DFT results

r2SCAN gives Na3NbO4 (space group P2/c) a formation energy of -2.43 eV/atom.

r2SCAN+rVV10 gives NaAg$_{2}$SI (space group P4/mbm) a formation energy of -0.57 eV/atom.

r2SCAN+rVV10 predicts that KMn$_{2}$PS (space group Cmcm) has a formation energy of -0.96 eV/atom.

r2SCAN predicts that KBaRuH7 (space group P-421m) has a formation energy of -0.45 eV/atom.

r2SCAN gives Na2CdO2 (space group Cc) a formation energy of -1.32 eV/atom.

r2SCAN predicts that TaZn3 (space group Pm-3m) has a formation energy of -0.11 eV/atom.

r2SCAN+rVV10 gives KNaMn2O4 (space group C2/m) a formation energy of -2.06 eV/atom.

HSEsol predicts that β-CsBiS$_{2}$ has a formation energy of -0.81 eV/atom.